Calculated properties

r²SCAN gives FeAsSe (space group Pmn2₁, No. 31) a mean Bader charge (Fe) of 0.52 e, a mean Bader charge (As) of -0.07 e and a mean Bader charge (Se) of -0.45 e.

r²SCAN gives CuAu₃Zn₄ (space group R3̄m, No. 166) a mean Bader charge (Cu) of 0.03 e, a mean Bader charge (Au) of -0.72 e and a mean Bader charge (Zn) of 0.53 e.

r²SCAN predicts that PbAm₂Si₂S₈ (space group Cc, No. 9) has a mean Bader charge (Pb) of 1.18 e, a mean Bader charge (Am) of 1.85 e, a mean Bader charge (Si) of 2.71 e and a mean Bader charge (S) of -1.29 e.

r²SCAN+rVV10 gives Tl₃BiPu₂Te₆ (space group C2/m, No. 12) a mean Bader charge (Tl) of 0.47 e, a mean Bader charge (Bi) of 0.86 e, a mean Bader charge (Pu) of 1.58 e and a mean Bader charge (Te) of -0.91 e.

r²SCAN gives LaYPdCu (space group F4̄3m, No. 216) a mean Bader charge (La) of 1.29 e, a mean Bader charge (Y) of 1.57 e, a mean Bader charge (Pd) of -1.70 e and a mean Bader charge (Cu) of -1.16 e.

r²SCAN gives LiTlPtF6 (space group P-31c) a mean Bader charge (Li) of 0.92 e, a mean Bader charge (Tl) of 0.95 e, a mean Bader charge (Pt) of 2.01 e and a mean Bader charge (F) of -0.65 e.

r²SCAN+rVV10 predicts that Rb₄RhAsCl₁₂ (space group P4/mmm, No. 123) has a mean Bader charge (Rb) of 0.87 e, a mean Bader charge (Rh) of 1.07 e, a mean Bader charge (As) of 1.70 e and a mean Bader charge (Cl) of -0.52 e.

r²SCAN+rVV10 predicts that C₂₀H₂₈Cd₃N₂O₂₀ (space group P1̄, No. 2) has a mean Bader charge (N) of -1.19 e, a mean Bader charge (H) of 0.43 e, a mean Bader charge (Cd) of 1.40 e, a mean Bader charge (C) of 0.57 e and a mean Bader charge (O) of -1.26 e.

r²SCAN predicts that In7IrTaO8 (space group F-43m) has a mean Bader charge (In) of 1.26 e, a mean Bader charge (Ir) of -1.33 e, a mean Bader charge (Ta) of 2.80 e and a mean Bader charge (O) of -1.28 e.

r²SCAN gives Ca₃Ni₆PtB₂ (space group R3̄m, No. 166) a mean Bader charge (Ca) of 1.31 e, a mean Bader charge (Ni) of -0.32 e, a mean Bader charge (Pt) of -1.37 e and a mean Bader charge (B) of -0.31 e.

r²SCAN gives Ca₅Mg₄ (space group C2/m, No. 12) a mean Bader charge (Ca) of 1.14 e and a mean Bader charge (Mg) of -1.43 e.

r²SCAN gives Ti2CoNi (space group P4/mmm) a mean Bader charge (Ti) of 1.32 e, a mean Bader charge (Co) of -1.28 e and a mean Bader charge (Ni) of -1.36 e.

r²SCAN predicts that pyrochlore Y₂Rh₂O₇ has a mean Bader charge (Y) of 2.26 e, a mean Bader charge (Rh) of 1.67 e and a mean Bader charge (O) of -1.12 e.

r²SCAN gives La₃PtCu (space group C2/m, No. 12) a mean Bader charge (La) of 0.99 e, a mean Bader charge (Pt) of -1.88 e and a mean Bader charge (Cu) of -1.10 e.

r²SCAN gives Y2NiAl3 (space group P63/mmc) a mean Bader charge (Y) of 1.42 e, a mean Bader charge (Ni) of -1.67 e and a mean Bader charge (Al) of -0.39 e.

r²SCAN predicts that BiScMoO₆ (space group P3̄1c, No. 163) has a mean Bader charge (Bi) of 2.12 e, a mean Bader charge (Sc) of 2.10 e, a mean Bader charge (Mo) of 2.86 e and a mean Bader charge (O) of -1.18 e.

r²SCAN gives V₂W₇ (space group P3̄m1, No. 164) a mean Bader charge (V) of 0.88 e and a mean Bader charge (W) of -0.25 e.

r²SCAN gives ScVRu₂ (space group P4/mmm, No. 123) a mean Bader charge (Sc) of 1.49 e, a mean Bader charge (V) of 1.15 e and a mean Bader charge (Ru) of -1.32 e.

r²SCAN gives Na₄Ga₂S₅ (space group P2₁/c, No. 14) a mean Bader charge (Na) of 0.87 e, a mean Bader charge (Ga) of 1.30 e and a mean Bader charge (S) of -1.21 e.

r²SCAN gives La₃AlTiS₇ (space group P6₃, No. 173) a mean Bader charge (La) of 1.93 e, a mean Bader charge (Al) of 2.35 e, a mean Bader charge (Ti) of 1.46 e and a mean Bader charge (S) of -1.37 e.

r²SCAN predicts that La₈Mg₂Al (space group C2/m, No. 12) has a mean Bader charge (La) of 0.37 e, a mean Bader charge (Mg) of -0.61 e and a mean Bader charge (Al) of -1.77 e.

r²SCAN+rVV10 gives Rb₂AlBr₅ (space group I4mm, No. 107) a mean Bader charge (Rb) of 0.87 e, a mean Bader charge (Al) of 2.35 e and a mean Bader charge (Br) of -0.82 e.

r²SCAN predicts that Na₄PaHf₃S₈ (space group R3̄m, No. 166) has a mean Bader charge (Na) of 0.86 e, a mean Bader charge (Pa) of 2.01 e, a mean Bader charge (Hf) of 1.95 e and a mean Bader charge (S) of -1.41 e.

r²SCAN predicts that CoNi₃Ge₄ (space group Pm, No. 6) has a mean Bader charge (Co) of -0.14 e, a mean Bader charge (Ni) of -0.16 e and a mean Bader charge (Ge) of 0.16 e.